Computed values

DFT-r2SCAN predicts that Ga₅P₃Se₂S [Pmm2] has a Ga RMS displacement per axis at 298 K of 0.092 Å, a P RMS displacement per axis at 298 K of 0.084 Å, a Se RMS displacement per axis at 298 K of 0.094 Å and a S RMS displacement per axis at 298 K of 0.111 Å. DFT-r2SCAN gives IrEuSi₃ [I4mm] a Eu RMS displacement per axis at 298 K of 0.074 Å, an Ir RMS displacement per axis at 298 K of 0.059 Å and a Si RMS displacement per axis at 298 K of 0.082 Å. r²SCAN+rVV10 predicts that GaInSeS₂ [Cmc2₁] has an In RMS displacement per axis at 298 K of 0.108 Å, a Ga RMS displacement per axis at 298 K of 0.106 Å, a Se RMS displacement per axis at 298 K of 0.102 Å and a S RMS displacement per axis at 298 K of 0.104 Å. r²SCAN+rVV10 predicts that Mg₄Te₃Se [R3m] has a Mg RMS displacement per axis at 298 K of 0.141 Å, a Te RMS displacement per axis at 298 K of 0.134 Å and a Se RMS displacement per axis at 298 K of 0.122 Å.